Simulation summary

Within SevenNet-l3i5 (machine-learned potential), AgAl4Ni3 (space group P4/mmm) is found to have a shear modulus (Hill average) of 28.82 GPa, a Young's modulus (Hill average) of 81.05 GPa, an elastic constant C11 of 179.4 GPa, an elastic constant C12 of 126.3 GPa, an elastic constant C13 of 128.6 GPa and an elastic constant C33 of 172.1 GPa.

BiCl6CsMn(11-20) (space group P312) (film thickness 13.7 Å) was studied in HSE06, where its ionization potential equals 7.32 eV.

cubic Laves phase Al2Pu was studied in r²SCAN, where its largest spin moment on one atom equals 5.176 μB.

Within PBEsol, a substitutional Br impurity at the S site (Br_{S}) (next to 5 Ag) in Ag5Ba2LaS6 (space group C2/m) (1 out of 12) (remark: doubtful: it relaxed to a cell whose proportions differ from the given one's by over 8%) is found to have a computed widest gap near the Fermi level of 1.194 eV and a computed gap between filled and empty levels of 0.000 eV.

Within r²SCAN, a neutral Ir monovacancy (V_{Ir}) in Ir2PdY3 (space group Cmmm) (periodic cell with 24 atoms) is found to have a density of states within about 0.4 eV of the Fermi level of 0.466 states/eV per atom.

BaF6V2(11-20) (space group P-31m) (film thickness 8.3 Å) was studied in r²SCAN (remark: not the ground state), where its surface energy equals 0.71 J/m².

A neutral Se-on-Te antisite (Se_{Te}) (site 2 of 3) in HgSe3Te3Zn5 (space group Cm) (36-atom host supercell, chemical potentials taken from the elemental phases) was studied in vdW-DF-cx (remark: doubtful: it includes the strain energy of another functional's geometry), where its defect formation energy equals -0.55 eV.

A neutral Nb-on-Ta antisite in TaNb3C2 (space group Pmn21) (24-atom cell) was studied in PBEsol, where its density of states within about 0.4 eV of the Fermi level equals 0.436 states/eV per atom.

The (100) surface of Sr2CdSb2 (space group Cmc21) (4.7 Å film) was studied in r²SCAN+SOC (remark: doubtful: it includes the strain energy of another functional's geometry), where its surface energy equals 0.70 J/m².

hafnium germanate (HfGeO4) (space group I41/amd) was studied in HSE12s, where its mean electron mass equals 0.46 electron masses.

A substitutional W impurity at the Ti site (W_{Ti}) in ilmenite nickel titanate (space group R-3) (1 out of 8) was studied in PBEsol (remark: not the ground state), where its net spin moment of the cell equals 14 μB and its largest spin moment on one atom equals 1.469 μB.

Within r²SCAN, a substitutional Zn impurity at the Al site (Zn_{Al}) (2-fold site) in Al5Rh (space group I4/mcm) (1 out of 20) is found to have a lattice constant a of 6.348 Å, a lattice constant c of 9.731 Å, a mean distance from the doped site to its 2 nearest neighbours of 2.478 Å and a change in volume per atom of -0.606 %.

La substituting for Ba in Ba2PbB6O12 (space group R-3) (1 in 4) was studied in HSE06, where its computed widest gap near the Fermi level equals 4.435 eV and its computed gap between filled and empty levels equals 0.000 eV.

A neutral Al-on-Co antisite (Al_{Co}) (site 3 of 3) in Al6Co5Pt (space group Cmmm) (36-atom host supercell, chemical potentials taken from the elemental phases) was studied in PBEsol, where its defect formation energy equals 1.43 eV.

Si5Sn2(100) (space group C2/m) (16.4-Å-thick slab passivated with hydrogen) was studied in r²SCAN+rVV10, where its ionization potential equals 4.51 eV.

Within GW (G0W0@r²SCAN), a neutral O vacancy (2-fold site) in Al2O3 (space group Cm) (30-atom cell) is found to have a computed widest gap near the Fermi level of 6.432 eV and a computed gap between filled and empty levels of 6.432 eV. When undoped Al2O3 (α (sapphire), R-3c) is measured, the band gap is 8.8 eV.